* thermal ALD of NiAl on Al-terminated NiAl(100) using Ni(CO)$_{4}$, AlI$_{3}$ and H$_{2}$ in sequence, doses: 10 Pa for 2 s then 100 Pa for 10 s then 100 Pa for 10 s, with 5 s purges: a mean-field microkinetic model on RPBE//rev-vdW-DF2 (worse than guessing on published processes) (remark: this model missed its lab check; growth from the precursor alone may be false; the model has no sink for the precursor's carbon, so any that stays limits growth; saturation is unsure, as dense layers rebuild the surface; no growth of NiAl, with solid C favoured; that may be false, as this functional puts deposition too far uphill; not yet steady) net areal density of Al atoms added per cycle at 100 °C 0.00 atoms/nm², net areal density of Ni atoms added per cycle at 100 °C 0.052 atoms/nm²
* CH$_{3}$CH$_{2}$I* dissociation to CH$_{3}$CHI* + H* on CO/Mo(110) with 10.7 CO species/nm², 1.12 nm² cell: optB88-vdW//rev-vdW-DF2 (remark: the same calculation in rev-vdW-DF2 missed its lab check on clean surfaces' barriers; the clean surface's value is doubtful) coverage-induced shift of the transition-state energy from its clean-surface value, both relative to the gas phase 2.25 eV
* GaInZnO$_{4}$ in R3m, Pb incorporated on the In sublattice, with the pure elements as reservoirs: HSE06 (remark: not checked against measurements) formation energy (charge +1, Fermi level at VBM) 0.15 eV
* scission of the Si-N bond of SiF$_{3}$-NHSiH$_{3}$ (a Si3N4 model cluster) by HF$_{2}$⁻ in aqueous solution, 6 further explicit waters, etchant at 1 mol/L, associative path: ωB97M-V/SMD//B3LYP-D4 (remark: this method missed its lab check; the vibrations don't confirm a saddle) electronic energy of the first transition state (Si-O bond formation) relative to the separated reactants -7.7 kJ/mol
* a single Co adatom on hydroxylated monoclinic HfO2(-111), with 2.3 terminal OH and 2.3 bridging OH per nm², unreacted with the surface: HSE06+D3(BJ)//r2SCAN+rVV10 (remark: the same calculation in r2SCAN+rVV10 missed its lab check) adatom adsorption energy vs. free atom, sign chosen so that positive means bound 1.32 eV
* In-Zn-O in the amorphous phase (In:Zn at. ratio 2:1), In atom (neighbours O at 2.11, 2.14 and 2.19 Å; H at 1.91 Å; nearest metal Zn at 3.06 Å; 1.91 Å from the defect) with the most spin in its sphere at an O vacancy with one H 3.6 Å away (charge 0; as H on metal; the missing O was bonded to 3 In; the metals nearest to the vacant site are In at 2.0 Å, In at 2.0 Å, In at 2.7 Å, In at 3.4 Å and In at 3.5 Å): HSE06 on r2SCAN geometries (remark: a learned potential made the glass; it may ionize in a larger cell; this form is never the stable one in HSE06) integrated s spin density within the atom's PAW sphere 0.093 electrons, on-site p spin magnetisation within the PAW radius 0.085 electrons, n$_{d}$↑ − n$_{d}$↓ in the atom's PAW sphere 0.004 electrons
* α-quartz SiO2(10-10) with 7.6 vicinal silanols per nm², band of the Si-O stretch of OH bonded to Si (the lower in wavenumber of 2 such; 3 modes per cell) at the reacting site before the step O-H* + HfCl4 → O-HfCl3* + HCl, 1.3 nm² cell: PBEsol average interatomic distance in the bonds that stretch 1.645 angstrom
* amorphous In-Ga-Zn oxide (In:Ga:Zn = 1:1:2), O atom (neighbours Ga at 1.84 Å (which has 4 O), Ga at 1.88 Å (4 O), Zn at 2.06 Å (4 O), Zn at 2.44 Å (4 O)), defect-free, quenched sample 5, 1 eV broadening, energy scale calibrated to ZnO's measured peak: r2SCAN with half a core hole (remark: not checked against measurements; a learned potential made the glass) absolute height of the 1st of 3 peaks in the oxygen K-edge absorption spectrum 1.42 Mb, oxygen K-edge photoabsorption cross section at peak 2 of 3 1.39 Mb, O K-edge XANES peak cross-section (peak 3 of 3) 0.42 Mb